Computed values

compound  symmetry  case  method  remark  result
titanium gold hydride (Ti3AuH3)  #223  -  HSE06  -  density of states within about 0.4 eV of the Fermi level 0.230 states/eV per atom
Nb3Mo3CuAl  R3  Pt substituting for Cu, 1 in 4  vdW-DF3-opt1  -  density of states within about 0.4 eV of the Fermi level 1.046 states/eV per atom
BaO6Br2  #15  neutral point defect V(O) (site 1 of 3), 36-atom simulation cell, with respect to the elemental phases  r2SCAN  -  formation energy 0.73 eV
tantalum tungsten molybdenum phosphide (TaWMo2P4)  #156  -  PBEsol  without LO-TO splitting  highest zone-center phonon 449 cm-1
Si5GeSn4  I-4m2  neutral Si-on-Sn antisite (site 1 of 2), 30-atom cell, from the pure elements  r2SCAN  -  formation energy -0.10 eV
W3MoS2Se6  #8  neutral point defect S(W) (next to 6 Se), 24-atom supercell  PBEsol  doubtful  net spin moment of the cell 0.128 μB; largest spin moment on one atom 0.050 μB
rubidium potassium cadmium phosphide (Rb2K2CdP2)  #166  (11-20) face, film thickness 11.6 Å  r2SCAN  -  calculated band gap 0.79 eV
intermetallic Pd5Au6  #12  point defect Pt(Pd) (next to 6 Au and 6 Pd), 1 out of 15  r2SCAN  -  lattice constant a 8.115 Å; lattice constant b 10.52 Å; lattice constant c 4.742 Å; mean distance from the doped site to its 12 nearest neighbours 2.811 Å; change in volume per atom 0.049 %
VW8  I4/mmm  (100) surface, 9.4 Å film  r2SCAN  -  mean distance to the nearest neighbour 2.610 Å; distance between the film's outermost nuclei 7.586 Å; shortest distance between two atoms 2.523 Å
cadmium zinc telluride (CdZn4Te5)  #8  neutral point defect V(Te) (site 2 of 5), 30-atom supercell  r2SCAN+D4  -  calculated widest gap near the Fermi level 1.907 eV; calculated gap between filled and empty levels 1.907 eV
TaWGe2Si2  #123  (110) face, film thickness 11.6 Å  optPBE-vdW  -  work function 4.51 eV
potassium lithium manganese chloride (KLiMnCl6)  #149  neutral point defect Cl(i), 27-atom supercell  HSE06  doubtful  calculated widest gap near the Fermi level 1.152 eV